First-principles data

Within scalar-relativistic r2SCAN, an isolated pair of neutral Ni and Y atoms (lowest electronic state found, positive if the Y end is positive) is found to have a dipole moment at a separation of 0.25 Å of 1.83 D, a dipole moment at a separation of 0.3 Å of 5.76 D, a dipole moment at a separation of 0.35 Å of 5.11 D, a dipole moment at a separation of 0.4 Å of 3.49 D, a dipole moment at a separation of 0.45 Å of 2.18 D and a dipole moment at a separation of 0.5 Å of 1.56 D.